Calculations on the reaction Ru(cyclo[CCHCHCHCH])* → Ru* + cyclo[CCHCHCHCH]* on Ru(10-15) with harmonic transition-state theory on rev-vdW-DF2 (remark: this method missed its lab check on barriers) yield a log10 of the forward rate coefficient in s⁻¹ at 200 °C of 3.1, a log10 of the forward rate coefficient in s⁻¹ at 300 °C of 4.8, a log10 of the forward rate coefficient in s⁻¹ at 400 °C of 6.0 and a 300 °C reverse rate constant per site at unit coverages, log10(k/s⁻¹) of 3.9.
With harmonic transition-state theory on optB88-vdW//rev-vdW-DF2, we obtain for the reaction MoO2Br2* → MoOBr2* + O* on Mo(110) precovered with 6.2 O per nm² (1.12 nm² cell) (remark: the same calculation in rev-vdW-DF2 missed its lab check on clean surfaces' barriers; the layer rearranges into a higher form than its reference, and a lower one may exist; it may split as it lands; may be too fast, as any rise to the separated fragments isn't counted) a log10 of the forward rate coefficient in s⁻¹ at 200 °C of 7.3, a log10 of the forward rate coefficient in s⁻¹ at 300 °C of 8.2 and a log10 of the forward rate coefficient in s⁻¹ at 400 °C of 8.9.